Simulation summary

LaYNb in P4/nmm by r2SCAN -> magnetisation 0.053 T, spin polarisation at Fermi level 34 %
Tl2Na2B10O17 in C2/c, #15 by r²SCAN shifted to the HSE06 gap -> onset of direct absorption at 1 per μm 5.90 eV, calculated onset above band gap 0.18 eV, onset of direct absorption at 10 per μm 6.18 eV, direct absorption at 589 nm 0.00 per μm, efficiency of an ideal solar cell 0.5 μm thick by direct absorption 0.0 %
SnY4AsS2 in Imma, #74 by r2SCAN -> colour CIELAB (L*) 64, colour CIELAB (a*) 1, colour CIELAB (b*) -2, colour CIELAB (C*) 2
Cu3Y7Te12 in P1, #1 by r²SCAN+rVV10 -> mean electron mass 0.41 electron masses